| crystal | space group | case | theory | result |
|---|---|---|---|---|
| BiTeOF7 | Cc | start: r²SCAN | GW (G₀W₀@r²SCAN) | computed band gap 7.36 eV |
| RbKNaFeF6 | F-43m | - | r²SCAN+U | energy of formation -2.97 eV/atom |
| Ti3Au4C2 | P63/mmc | - | r²SCAN | density 11.97 g/cm³; cohesive energy 5.33 eV/atom; states at Fermi level 0.33 per eV per atom |
| CrTiSbO6 | Cmm2 | - | r²SCAN+U | density 5.48 g/cm³; energy above competing phases 15 meV/atom |
| BaZrP2 | Pmmn | - | r²SCAN | volume 28.3 Å³/atom |
| Re3OsAl4Si4 | P4mm | - | r²SCAN | density 9.96 g/cm³; energy above competing phases 66 meV/atom; cohesive energy 5.78 eV/atom; states at Fermi level 0.24 per eV per atom |
| SrCaNi2B2N2 | P4/nmm | - | r²SCAN+rVV10 | density 4.97 g/cm³; energy above competing phases 24 meV/atom; cohesive energy 5.45 eV/atom; states at Fermi level 0.12 per eV per atom |
| Ta2Au6Al(1 0 1) surface | Fmmm | - | r²SCAN | work function 4.82 eV |
| Tl2LaSb4O12Cl | R-3 | - | r²SCAN+rVV10 | net moment 0.00 μB/atom |
| CsLu2CuTeSe3 | Cmcm | - | r²SCAN+rVV10 | density 6.92 g/cm³; energy above competing phases 82 meV/atom; cohesive energy 4.63 eV/atom |
| Bi4AuTe3 | R-3m | - | r²SCAN+D4 | shear modulus 17 GPa; Young's modulus 44 GPa |
| Sc2Ta3Ge4 | Pnma | - | r²SCAN | shear modulus 93 GPa; Young's modulus 233 GPa |